Simulation summary

crystal, system, theory, remark, "difference in vacuum energy level, positively poled face minus negatively poled face [eV]"
Pca2_1 HfO2 (001) slab in vacuum (6 cation layers), "1×2 slab, polar c axis, 1 added F⁻ at the positive face and as many F on O sites at the negative face per 52 Å² cell", r²SCAN on r²SCAN+rVV10 geometries, not checked against measurements, 0.44